First-principles data

- aluminum replacing hafnium paired with a vacancy of oxygen at the 180-degree domain wall on (010) in polar orthorhombic (Pca21) Hf0.5Zr0.5O2, charge state +1, 3-fold O site, defect positions (0, 0, 0) and (-0.25, -0.25, -0.25) in the cell of the nonpolar parent phase, alternating cation layers along c, tetragonal pattern and polar-layer registry preserved, 1 defect/53 Å² of wall: HSE06 on r2SCAN+rVV10 geometries (remark: not checked against measurements; the defect partly reverses its neighbours; uncorrected for its images' field, which can attract the wall) abs(ΔE) between the two domains 0.575 eV
- O vacancy at the 180° domain wall on (010) in polar orthorhombic (Pca2₁) HfO2, with the tetragonal pattern kept and the polar layers in register, at -1% biaxial strain across the polar axis, charge +2, defect at (0.25, 0.75, 0.25) of the non-polar parent's cell, 3-fold O site, one defect per 53 Å² of wall: PBEsol on r2SCAN+rVV10 geometries (remark: not checked against measurements; uncorrected for its images' field, which can attract the wall) abs(ΔE) between the two domains 0.021 eV
- O vacancy at the 180° domain wall on (100) in polar orthorhombic (Pca2₁) Hf0.5Zr0.5O2, with the tetragonal pattern reversed and the polar layers in register, cations ordered in planes that alternate along c, charge +2, defect at (0.25, 0.75, 0.25) of the non-polar parent's cell, 3-fold O site, one defect per 51 Å² of wall: HSE06 on r2SCAN+rVV10 geometries (remark: not checked against measurements; uncorrected for its images' field, which can attract the wall) abs(ΔE) between the two domains 0.012 eV
- La(Zr) substitutional point defect at the 180° domain wall with (010) wall plane in FE orthorhombic Pca2_1 ZrO2, wall without tetragonal-mode reversal or polar-layer shift, one q = -1 defect per 54 Å² of wall, located at (0, 0, 0) in the non-polar parent cell: HSE06 on r2SCAN+rVV10 geometries (remark: not checked against measurements; uncorrected for its images' field, which can attract the wall) abs(ΔE) between the two domains 0.000 eV
- La in place of Hf paired with a vacancy of O at the 180° domain wall on (110) in polar orthorhombic (Pca21) HfO2, with the tetragonal pattern reversed and the polar layers in register, charge +1, defect at (0, 0, 0) and (0.25, -0.25, 0.25) of the non-polar parent's cell, 3-fold O site, one defect per 73 Å² of wall: r2SCAN on r2SCAN+rVV10 geometries (remark: not checked against measurements; uncorrected for its images' field, which can attract the wall) abs(ΔE) between the two domains 0.001 eV
- Y in place of Hf paired with a vacancy of O at the 180° domain wall on (010) in polar orthorhombic (Pca21) HfO2, with the tetragonal pattern kept and the polar layers in register, charge +1, defect at (0, 0, 0) and (0.25, -0.25, -0.25) of the non-polar parent's cell, 3-fold O site, one defect per 53 Å² of wall: PBEsol on r2SCAN+rVV10 geometries (remark: not checked against measurements; uncorrected for its images' field, which can attract the wall; the defect changes its form as the wall passes) abs(ΔE) between the two domains 0.099 eV
- Al in place of Hf at the 180° domain wall on (100) in polar orthorhombic (Pca21) HfO2, with the tetragonal pattern reversed and the polar layers in register, charge -1, defect at (0, 0, 0) of the non-polar parent's cell, one defect per 51 Å² of wall: LDA on r2SCAN+rVV10 geometries (remark: not checked against measurements; uncorrected for its images' field, which can attract the wall) abs(ΔE) between the two domains 0.003 eV
- lanthanum replacing hafnium paired with a vacancy of oxygen at the 180-degree domain wall on (010) in polar orthorhombic (Pca21) Hf0.5Zr0.5O2, charge state +1, 3-fold O site, defect positions (0, 0, 0) and (-0.25, -0.25, -0.25) in the cell of the nonpolar parent phase, alternating cation layers along c, tetragonal pattern and polar-layer registry preserved, 1 defect/53 Å² of wall: LDA on r2SCAN+rVV10 geometries (remark: not checked against measurements; the defect's form is only metastable; uncorrected for its images' field, which can attract the wall; the defect changes its form as the wall passes) abs(ΔE) between the two domains 0.318 eV